Calculated properties

## CH₂CHC_ads on molybdenum (110)
RPBE//rev-vdW-DF2 results
remark: the same calculation in rev-vdW-DF2 missed its lab check
formation energy w.r.t. CH₄(g) + H₂(g): 3.00 eV

## underdense amorphous InGaZnO₄ of density 5.24 g/cm³, O atom (bonded to 2 In and 1 Ga; to 1 In, 1 Ga and 1 Zn without the defect; 3.77 Å from the defect) at interstitial H (charge +1; as a hydroxyl; nearest metals In at 2.6 Å, In at 2.7 Å, Ga at 3.0 Å, Ga at 3.1 Å and Zn at 3.1 Å)
LAK on r2SCAN geometries results
remark: such values missed their lab check; a learned potential made the glass
¹⁷O NMR quadrupolar coupling parameter C_Q: -2.54 MHz